Crystal	Space group	Method	Remark	Result
NiIrSi	Pnma, orthorhombic	r²SCAN	-	mean atomic volume 12.1 Å³ per atom
Bi₂MgO₄	C2/m, monoclinic	r²SCAN	-	density 7.99 g cm⁻³; energy relative to competing phases 49 meV per atom; E_coh per atom 4.24 eV atom⁻¹
Li₂Ca₄Si₄O₁₃	P1̄, triclinic	GW (G0W0@r²SCAN)	-	computed band gap 7.69 eV
KVMoO₆	Pnma, orthorhombic	HSE	-	mean atomic volume 14.6 Å³ per atom
Ti₂Ta₂In	I4/mmm, tetragonal	r²SCAN	-	mean atomic volume 18.2 Å³ per atom
Nd2Ta2O7Cl2	C2/m	HSE06 (on a learned potential's structures, which DFT didn't relax again where its forces were small, with any size correction from that potential's own relaxations, and in HSE06's lattice)	here with no correction for the supercell's size	Em(V_O) for 3D percolation (HSE06) 2.59 eV
ZrGeSb	P4/nmm, tetragonal	r²SCAN+rVV10	-	incompressibility 109 GPa
GdPd2Al3	P6/mmm	r²SCAN	-	net transport spin polarization along the majority-spin direction 0.00 %; ωp,min over all directions 4.76 eV; largest principal value of the plasma frequency tensor 5.05 eV; bulk resistivity times mean free path, ρ0λ 14.5 10⁻¹⁶ Ω m²; (ρλ)_min (best transport axis) 14.1 10⁻¹⁶ Ω m²; worst-axis ρλ product 15.3 10⁻¹⁶ Ω m²